Computed values

CdTi₂ (I4/mmm, no. 139), r²SCAN geometry by r²SCAN -> ballistic conductance per area (across the (001) plane) 0.254 ×10¹⁵ S/m², ballistic conductance per area (across the (100) plane) 0.403 ×10¹⁵ S/m², ballistic conductance per area (across the (110) plane) 0.432 ×10¹⁵ S/m², ballistic conductance per area (across the (101) plane) 0.401 ×10¹⁵ S/m², ballistic conductance per area (across the (111) plane) 0.433 ×10¹⁵ S/m²
B₄Co₂Mo (Immm, no. 71), structure optimized with r2SCAN, axes chosen so that c > b > a by HSE -> ballistic conductance per area (across the (001) plane) 0.378 ×10¹⁵ S/m², ballistic conductance per area (across the (100) plane) 0.510 ×10¹⁵ S/m², ballistic conductance per area (across the (010) plane) 0.613 ×10¹⁵ S/m², ballistic conductance per area (across the (110) plane) 0.586 ×10¹⁵ S/m², ballistic conductance per area (across the (101) plane) 0.505 ×10¹⁵ S/m², ballistic conductance per area (across the (011) plane) 0.602 ×10¹⁵ S/m²
Y2Ni12P7 (P-6), r2SCAN structure by GGA-PBEsol -> ballistic conductance per area (across the (0001) plane) 0.406 ×10¹⁵ S/m², ballistic conductance per area (across the (10-10) plane) 0.161 ×10¹⁵ S/m², ballistic conductance per area (across the (11-20) plane) 0.162 ×10¹⁵ S/m², ballistic conductance per area (across the (10-11) plane) 0.376 ×10¹⁵ S/m²
BPt₂Y (P6₂22, no. 180), r²SCAN geometry by LAK -> ballistic conductance per area (across the (0001) plane) 0.144 ×10¹⁵ S/m², ballistic conductance per area (across the (10-10) plane) 0.0984 ×10¹⁵ S/m², ballistic conductance per area (across the (11-20) plane) 0.0979 ×10¹⁵ S/m², ballistic conductance per area (across the (10-11) plane) 0.116 ×10¹⁵ S/m²
spinel Co₂NiS₄, r²SCAN geometry by GGA-PBEsol -> ballistic conductance per area (across the (001) plane) 0.277 ×10¹⁵ S/m², ballistic conductance per area (across the (110) plane) 0.304 ×10¹⁵ S/m², ballistic conductance per area (across the (111) plane) 0.321 ×10¹⁵ S/m²
BaTl₂ (P6₃/mmc, no. 194), r²SCAN geometry by r²SCAN -> ballistic conductance per area (across the (0001) plane) 0.0536 ×10¹⁵ S/m², ballistic conductance per area (across the (10-10) plane) 0.0782 ×10¹⁵ S/m², ballistic conductance per area (across the (11-20) plane) 0.0786 ×10¹⁵ S/m², ballistic conductance per area (across the (10-11) plane) 0.0742 ×10¹⁵ S/m²
Al₃La₅Ni₂ (Cmcm, no. 63), structure optimized with r2SCAN, axes chosen so that a > c > b by HSE -> ballistic conductance per area (across the (001) plane) 0.287 ×10¹⁵ S/m², ballistic conductance per area (across the (100) plane) 0.245 ×10¹⁵ S/m², ballistic conductance per area (across the (010) plane) 0.229 ×10¹⁵ S/m², ballistic conductance per area (across the (110) plane) 0.237 ×10¹⁵ S/m², ballistic conductance per area (across the (101) plane) 0.283 ×10¹⁵ S/m², ballistic conductance per area (across the (011) plane) 0.245 ×10¹⁵ S/m²
Bi₂CoHf₆ (P6̄2m, no. 189), r²SCAN geometry by HSE -> ballistic conductance per area (across the (0001) plane) 0.723 ×10¹⁵ S/m², ballistic conductance per area (across the (10-10) plane) 0.161 ×10¹⁵ S/m², ballistic conductance per area (across the (11-20) plane) 0.160 ×10¹⁵ S/m², ballistic conductance per area (across the (10-11) plane) 0.643 ×10¹⁵ S/m²